Within RPBE on r2SCAN+rVV10 geometries, single Ni atom on suspended h-BN monolayer with a tetravacancy centred on one N whose 6 edge atoms are each terminated by one H (remark: the same calculation in r2SCAN+rVV10 missed its lab check) is found to have a saddle-point energy for permeation relative to the free atom of -0.02 eV and an energy relative to an adatom on the pristine sheet at the transition state for passing through of 0.41 eV.
one oxygen atom on suspended defect-free monolayer 1H-WSe₂ was studied in HSE06-D3(BJ) on r2SCAN+rVV10 geometries (remark: r2SCAN+rVV10 missed the one such barrier measured; the highest hop lies on one face, not in the crossing; partly strain, at r2SCAN+rVV10's lattice constant), where its saddle-point energy for passage through the sheet relative to the isolated atom equals -0.41 eV and its energy of the penetration transition state referenced to ½ O₂ equals 2.27 eV.
one Zr atom on free-standing monolayer 1T-PtS2 with one S vacancy in the upper face was studied in HSE06+rVV10 on r2SCAN+rVV10 geometries (remark: the same calculation in r2SCAN+rVV10 missed its lab check), where its saddle-point energy for permeation relative to the free atom equals -4.63 eV and its energy relative to an adatom on the pristine sheet at the transition state for passing through equals 1.23 eV.
one Zn atom on free-standing monolayer 1T-PtSe2 with one Pt vacancy was studied in r2SCAN+rVV10 (remark: this method missed its lab check; may not be converged; the highest hop lies on one face, not in the crossing), where its saddle-point energy for permeation relative to the free atom equals -0.39 eV, its energy of the penetration transition state referenced to bulk Zn equals 1.30 eV and its energy relative to an adatom on the pristine sheet at the transition state for passing through equals -0.11 eV.
one F atom on suspended monolayer hexagonal BN with a tetravacancy of one N and its three bonded neighbours was studied in r2SCAN+rVV10 (remark: r2SCAN+rVV10 missed the one such barrier measured; bonds of the sheet break open), where its saddle-point energy for passage through the sheet relative to the isolated atom equals -3.11 eV, its energy of the penetration transition state referenced to ½ F₂ equals -2.27 eV and its transition-state energy for passing through, relative to an adatom on the pristine sheet equals -1.48 eV.
Within r2SCAN+rVV10, single Cd atom on freestanding GaSe monolayer with one Se vacancy in the top Se layer (remark: this method missed its lab check) is found to have a saddle-point energy for permeation relative to the free atom of 1.26 eV, an energy of the penetration transition state referenced to bulk Cd of 2.59 eV and an energy relative to an adatom on the pristine sheet at the transition state for passing through of 1.43 eV.
one Br atom on free-standing graphene with a Stone-Wales defect was studied in RPBE-D3(0) on r2SCAN+rVV10 geometries (remark: r2SCAN+rVV10 missed the one such barrier measured; bonds of the sheet break open; partly strain, at r2SCAN+rVV10's lattice constant), where its saddle-point energy for passage through the sheet relative to the isolated atom equals 6.62 eV, its energy of the penetration transition state referenced to ½ Br₂ equals 7.74 eV and its transition-state energy for passing through, relative to an adatom on the pristine sheet equals 7.42 eV.
Within HSE06-D3(BJ) on r2SCAN+rVV10 geometries, one B atom on free-standing monolayer H-phase MoS₂ with the closest cross-face pair of S vacancies (remark: r2SCAN+rVV10 missed the one such barrier measured; bonds of the sheet break open; partly strain, at r2SCAN+rVV10's lattice constant) is found to have a saddle-point energy for passage through the sheet relative to the isolated atom of -5.30 eV and a transition-state energy for passing through, relative to an adatom on the pristine sheet of -2.34 eV.
Within rev-vdW-DF2 on r2SCAN+rVV10 geometries, one Re atom on free-standing monolayer 1H-MoTe2 with two Te vacancies, one in each face and as close as they can be (remark: the same calculation in r2SCAN+rVV10 missed its lab check; the path didn't fully converge; may not be converged) is found to have a saddle-point energy for permeation relative to the free atom of -5.47 eV and an energy relative to an adatom on the pristine sheet at the transition state for passing through of -3.94 eV.
Within HSE06+rVV10 on r2SCAN+rVV10 geometries, one Au atom on defect-free freestanding single-layer 1T-PtSe₂ (remark: the same calculation in r2SCAN+rVV10 missed its lab check; may not be converged) is found to have a saddle-point energy for permeation relative to the free atom of 0.84 eV.